Within rev-vdW-DF2, atomic Cl adsorbed on Ru(0001), with a quarter layer of O in hcp hollows (2×2) (coverage of 0.99 nm⁻²) (remark: not checked against measurements) is found to have an adsorption energy (negative if bound) of -3.46 eV and an adsorption energy (against half a free Cl2 molecule) of -2.04 eV.
HfCp(NMe2)3 adsorbed on fluorinated β-Ga2O3(010), with 2.9 terminal F and 8.7 bridging F per nm² (coverage 0.73 per nm², intact) was studied in r2SCAN+rVV10 (remark: not checked against measurements; the surface is metastable, as it has a lower form), where its adsorption energy (negative if bound) equals -3.35 eV.
Within r2SCAN+rVV10, FeCp2 adsorbed on α-cristobalite SiO2(101) with 4.9 single silanols per nm² (adsorbed without dissociation, 0.61/nm²) (remark: this method missed its lab check) is found to have an adsorption energy (negative if bound) of -0.70 eV.
pyridine adsorbed on Si(111), with one Cl on each top Si atom (adsorbed without dissociation, 0.87/nm²) was studied in rev-vdW-DF2//r2SCAN+rVV10 (remark: not checked against measurements), where its adsorption energy (negative if bound) equals -0.28 eV.
Within RPBE//rev-vdW-DF2, adsorbed CH₃ on Si-terminated NiSi₂(111) (remark: the same calculation in rev-vdW-DF2 missed its lab check) is found to have an adsorption energy (negative if bound) of -2.29 eV and a formation energy (against CH4(g) and H2(g)) of 0.08 eV.
Within RPBE-D3//r2SCAN+rVV10, O2 adsorbed on Ge(100)-(2×1), with one H on each dimer atom (coverage 0.78 per nm², intact) (remark: not checked against measurements; at best metastable, as a reacted form is lower in r2SCAN+rVV10; a bond of the surface opens) is found to have an adsorption energy (negative if bound) of -0.93 eV.
Within r2SCAN+rVV10, pyridine adsorbed on θ-TaN(0001), with a full layer of NH in the places of the next N (coverage 1.12 per nm², intact) (remark: not checked against measurements; an idealized termination) is found to have an adsorption energy (negative if bound) of -0.49 eV.
CH₃ on Mo(110) precovered with 1.7 ethylbenzene molecules per nm² (1.75 nm² cell, PhEt: ethylbenzene) was studied in optB88-vdW//rev-vdW-DF2 (remark: the same calculation in rev-vdW-DF2 missed its lab check on clean surfaces; the search may have missed a lower arrangement of the layer), where its adsorption energy (negative if bound) equals -2.51 eV.
PH₃ on fluorinated alpha-Al₂O₃(0001) with 15.3 bridge-bonded F per nm² (adsorbed without dissociation, 0.73/nm²) was studied in HSE06-D3//r2SCAN+rVV10 (remark: not checked against measurements), where its adsorption energy (negative if bound) equals -0.21 eV.
NH₃* on Cl-precovered Rh(111), 7.0 Cl nm⁻² (cell cross-section 1.01 nm^2) was studied in rev-vdW-DF2 (remark: this method missed its lab check on clean surfaces), where its adsorption energy (negative if bound) equals -1.15 eV and its change in adsorption energy from the clean surface (positive if weaker) equals -0.01 eV.
TaCl5 adsorbed on β-Si3N4(0001) with 6.0 NH2 and 6.0 NH per nm² (coverage 0.67 per nm², intact) was studied in rev-vdW-DF2//r2SCAN+rVV10 (remark: not checked against measurements; a bond of the surface opens), where its adsorption energy (negative if bound) equals -1.46 eV.
HF adsorbate on a hydroxylated monoclinic HfO₂(1̄11) surface with terminal and bridging OH coverages of 2.3 and 2.3 per nm², respectively (adsorbed without dissociation, 0.76/nm²) was studied in HSE06-D3//r2SCAN+rVV10 (remark: not checked against measurements; at best metastable, as a reacted form is lower in r2SCAN+rVV10), where its adsorption energy (negative if bound) equals -0.64 eV.
HCl on the hydroxylated (001) facet of monoclinic-phase ZrO₂ bearing 7.5 bridging OH nm⁻² (adsorbed without dissociation, 0.93/nm²) was studied in HSE06-D3//r2SCAN+rVV10 (remark: not checked against measurements; at best metastable, as a reacted form is lower in r2SCAN+rVV10), where its adsorption energy (negative if bound) equals -0.40 eV.
Within optB88-vdW//rev-vdW-DF2, adsorbed HN(CH₃)₂ on tetragonal MoSi₂(112) (Si termination, Si precoverage 14.5 nm⁻²) (cell cross-section 1.24 nm^2) (remark: the same calculation in rev-vdW-DF2 missed its lab check on clean surfaces; the surface itself rearranges; the layer rearranges into a higher form than its reference, and a lower one may exist; the layer is metastable) is found to have an adsorption energy (negative if bound) of -1.47 eV and a change in adsorption energy from the clean surface (positive if weaker) of -0.04 eV.
Within r2SCAN+rVV10, tBuNH2 adsorbed on bare RuAl(110) (coverage 1.00 per nm², intact) (remark: this method missed its lab check) is found to have an adsorption energy (negative if bound) of -1.48 eV.
InMe3 adsorbed on 4H-SiC(0001), with one OH on each top Si atom (coverage 1.02 per nm², intact) was studied in ωB97M-V//r2SCAN+rVV10 (remark: not checked against measurements; an idealized termination), where its adsorption energy (negative if bound) equals -0.71 eV.